Ni₇(PO₄)₆ (P-1, triclinic) | r2SCAN+U | shear modulus 50 GPa | Young's modulus 130 GPa